orthorhombic AlBN2 (Amm2, no. 38), at 0.5 GPa by DFT-r2SCAN → m_e* 0.45 m_e
NbPtSSe3 (P3m1) by PBE+D3(BJ) → ρ_calc 7.557 g/cc, average nearest-neighbor distance 2.518 Å, unit cell dimension a 3.563 Å, length of lattice vector c 11.13 Å, ⟨d⟩ from the Nb site to its 6 NNs 2.568 Å
Ag3Cu3Sn2 (Pmm2), +2% biaxial strain in the (001) plane by DFT-PBEsol → density of electronic states g(E) within roughly 0.2 eV on either side of the Fermi level 0.250 states/eV per atom, average in-plane normal stress (+ tensile, − compressive) 2.097 GPa
monoclinic GeSiN2O (P21, no. 4), -1.2% (001) biaxial strain by DFT (LDA) → cell volume per atom 12.5 A^3/atom
monoclinic In8Te3Se3S2 (Pm, no. 6) by PBE+D3(BJ) → cell volume per atom 30.7 A^3/atom
monoclinic Ga2NP (Cm, no. 8), +2% [100] uniaxial strain, lateral dimensions fixed by PET-OMat-S (machine-learned potential) → strain energy per atom 3.738 meV per atom, σ_uniaxial (tensile > 0) 3.704 GPa
alpha-Si3N4, (0001)-plane biaxial strain: -2.25%, cell clamped out of plane by GFN1-xTB (tight binding) → strain energy per atom 16.30 meV per atom, average in-plane normal stress (+ tensile, − compressive) -10.53 GPa
M'-type DyTaO4, -3% [010] uniaxial strain by r2SCANh (remark: not the ground state) → max. atomic spin moment m_s 4.939 μB
tetragonal ordered Cd0.5Hg0.5O (P4/mmm, no. 123) by TPSS → calculated band gap 0.00 eV
tetragonal YSc4GaN6 (P4mm, no. 99), at 6 GPa by DFT-PBEsol → unit cell dimension a 3.161 Å, length of lattice vector c 13.51 Å, ρ_calc 5.197 g/cc, average nearest-neighbor distance 2.146 Å, shortest bond length from Ga to its first coordination sphere 2.025 Å, longest Ga–X distance (X = first-shell neighbor) 2.237 Å
orthorhombic ordered Hf0.25Ti0.75N (Cmmm, no. 65), +2% (001) biaxial strain by DFT-PBE → density of electronic states g(E) within roughly 0.2 eV on either side of the Fermi level 0.445 states/eV per atom
triclinic Rb2KFe3O6 (P-1, no. 2) by DFT-r2SCAN → max. atomic spin moment m_s 3.990 μB
monoclinic AuFeO2 (C2/m, no. 12) by DFT-PBEsol → ρ_calc 10.04 g/cc, average nearest-neighbor distance 1.995 Å, unit cell dimension a 5.284 Å, lattice constant b 2.902 Å, length of lattice vector c 6.404 Å, β angle of the conventional unit cell 106.5 °
VZrS2Te2 (P-6m2) by DFT (LDA) (remark: doubtful) → enthalpy of formation -0.79 eV per atom
α-BiB3O6 (C2), +0.75% biaxial strain in the (100) plane by DFT-HSE06 → calculated smallest valence-to-conduction band gap at the same k-point 5.577 eV
tetragonal Pb4MoWCr2O12 (I4/mmm, no. 139) by HSEsol (remark: not the ground state; doubtful) → net magnetic moment μ 0.26 μ_B/atom